First-principles data

* ordered Na2Se2.5S0.5 [Cm]: vdW-DF-cx (remark: doubtful) effective mass of electrons 0.37 m0
* ReNCl4 [I4], neutral Re vacancy, 24-atom cell: DFT-PBE (remark: doubtful) calculated largest gap near EF 0.757 eV